Computed values

Within DFT-PBE, HfSi5N8 (Pm) is found to have a ⟨dNN⟩ (Hf site, 4-fold coordination) of 1.983 Å. HfSiN2O (P2_1) was studied in DFT-PBE, where its ⟨dNN⟩ (Hf site, 4-fold coordination) equals 2.027 Å. Within DFT (LDA), GeHf2N4 (P2_1/m) is found to have a ⟨dNN⟩ (Hf site, 4-fold coordination) of 2.041 Å. Within DFT-PBEsol, HfSiO4 (P2) is found to have a ⟨dNN⟩ (Hf site, 4-fold coordination) of 1.949 Å. Within DFT (LDA), GeHf5N8 (Pm) is found to have a ⟨dNN⟩ (Hf site, 4-fold coordination) of 2.046 Å. Within DFT-r2SCAN, Mg2GeHfO6 (Cc) is found to have a ⟨dNN⟩ (Hf site, 4-fold coordination) of 1.934 Å. Within DFT-PBEsol, HfZrSi2O8 (Pm) is found to have a ⟨dNN⟩ (Hf site, 4-fold coordination) of 2.003 Å. Within DFT-PBEsol, HfSi2C3 (Cmc2_1) (remark: doubtful) is found to have a ⟨dNN⟩ (Hf site, 4-fold coordination) of 2.205 Å. Within DFT-PBE, ZrHf2N4 (Pm) is found to have a ⟨dNN⟩ (Hf site, 4-fold coordination) of 2.075 Å. Cd2HfSiN4 (Pc) was studied in DFT-PBE, where its ⟨dNN⟩ (Hf site, 4-fold coordination) equals 2.044 Å. Within DFT-PBEsol, Hf3Si3N8 (Pm) is found to have a ⟨dNN⟩ (Hf site, 4-fold coordination) of 2.025 Å. Within DFT-r2SCAN, HfSi2N4 (P2_1/m) is found to have a ⟨dNN⟩ (Hf site, 4-fold coordination) of 2.032 Å.